Computed values

We ran r2SCAN+rVV10 on NaCdPuCl₆ (space group P3̄1c, trigonal) and found that its nearest-neighbour Cd–Cl distance is 2.63 Å, its nearest-neighbour Pu–Cl distance is 2.73 Å and its nearest-neighbour Na–Cl distance is 2.80 Å. We ran r2SCAN+rVV10 on CsRb₂GaBi₂ (space group Ibam, orthorhombic) and found that its nearest-neighbour Ga–Bi distance is 2.85 Å, its nearest-neighbour Rb–Bi distance is 3.58 Å and its closest Cs–Cs contact distance is 3.77 Å. We ran r2SCAN on CaZn₃Ga (space group I4mm, tetragonal) and found that its nearest-neighbour Zn–Ga distance is 2.47 Å, its closest Zn–Zn contact distance is 2.53 Å and its nearest-neighbour Ca–Ga distance is 3.22 Å. We ran r2SCAN on HfZrCoSi2 (space group C2/m) and found that its nearest-neighbour Co–Si distance is 2.25 Å, its nearest-neighbour Hf–Si distance is 2.68 Å and its nearest-neighbour Zr–Si distance is 2.73 Å. We ran r2SCAN on Ba2Au4Ge3Bi (space group P-4m2) and found that its nearest-neighbour Au–Ge distance is 2.56 Å, its nearest-neighbour Au–Bi distance is 2.88 Å and its nearest-neighbour Ba–Au distance is 3.52 Å. When NbW2Fe9 (space group R-3m) is calculated with r2SCAN, the closest Fe–Fe contact distance is 2.37 Å, the nearest-neighbour W–Fe distance is 2.75 Å and the nearest-neighbour Nb–Fe distance is 2.76 Å. We ran r2SCAN+rVV10 on Ba₁₀N₅IBr₄ (space group R3̄m, rhombohedral) and found that its nearest-neighbour Ba–N distance is 2.79 Å, its nearest-neighbour Ba–Br distance is 3.43 Å and its nearest-neighbour Ba–I distance is 3.61 Å. We ran r2SCAN on RbCoTaS₃ (space group P2₁/m, monoclinic) and found that its nearest-neighbour Co–S distance is 2.24 Å, its nearest-neighbour Ta–S distance is 2.39 Å and its nearest-neighbour Rb–S distance is 3.25 Å. We ran r2SCAN on Hf₆CuAs₂ (space group P6̄2m, hexagonal) and found that its nearest-neighbour Hf–Cu distance is 2.58 Å and its nearest-neighbour Hf–As distance is 2.81 Å. We ran r2SCAN+rVV10 on C14H8N4S6 (space group P-1) and found that its nearest-neighbour C–H distance is 1.09 Å, its nearest-neighbour C–N distance is 1.15 Å, its closest C–C contact distance is 1.35 Å and its nearest-neighbour C–S distance is 1.73 Å. We ran r2SCAN on Ba(NH2)2 (space group I41/amd) and found that its nearest-neighbour N–H distance is 1.02 Å and its nearest-neighbour Ba–N distance is 2.79 Å. We ran r2SCAN on TaW3B4 (space group Pmm2) and found that its closest B–B contact distance is 1.85 Å, its nearest-neighbour W–B distance is 2.33 Å and its nearest-neighbour Ta–B distance is 2.35 Å.